Nb3Ga2 on c-BN(001); r2SCAN with HSE06 band edges (remark: this method failed its lab check); electron barrier height: 3.19 eV; hole barrier height: 2.60 eV
bcc W(110)/Ge(110) Schottky contact; r2SCAN+rVV10 with HSE06 band edges (remark: this method failed a lab check: a barrier's change between two metals on one substrate); electron barrier height: 0.48 eV; hole barrier height: 0.19 eV; vs experiment: W on Ge: Schottky barrier for electrons 0.48 eV (300 K, n-type; average where reported values spread)
Pt₂B(0001)/Mg₂Si(111) Schottky contact; r2SCAN+rVV10 with HSE06 band edges (remark: this method failed a lab check: a barrier's change between two metals on one substrate); electron barrier height: 0.05 eV; hole barrier height: 0.49 eV
film of Cr(110) on bixbyite-type Y₂O₃(110); r2SCAN+rVV10 with HSE06 band edges; electron barrier height: 1.46 eV
RuSb/GaN(0001); r2SCAN with HSE06 band edges (remark: this method failed its lab check); electron barrier height: 0.06 eV; hole barrier height: 3.09 eV
CaSi/Ge(001); r2SCAN with HSE06 band edges; electron barrier height: 0.48 eV; hole barrier height: 0.17 eV
film of TiN(001) on rock salt-type NaCl(001); r2SCAN+rVV10 with HSE06 band edges; electron barrier height: 1.54 eV
V₃Pd/GaN(101̄0); r2SCAN with HSE06 band edges (remark: this method failed its lab check); electron barrier height: 0.77 eV; hole barrier height: 2.38 eV
YPt2 on AlGaSb2(001); r2SCAN with HSE06 band edges (remark: this method failed its lab check); electron barrier height: 0.31 eV; hole barrier height: 0.54 eV
PdCoO₂(011̄2)/MgGeP₂(101) Schottky contact; r2SCAN+rVV10 with HSE06 band edges (remark: this method failed a lab check: a barrier's change between two metals on one substrate); electron barrier height: 1.37 eV; hole barrier height: 0.72 eV
Pt(100)/monoclinic Al₂O₃(100) Schottky contact; r2SCAN+rVV10 with HSE06 band edges (remark: this method failed a lab check: a barrier's change between two metals on one substrate); electron barrier height: 3.07 eV; hole barrier height: 3.57 eV
TiPdGe/SiGe(001); r2SCAN with HSE06 band edges (remark: this method failed its lab check); electron barrier height: 0.69 eV; hole barrier height: 0.35 eV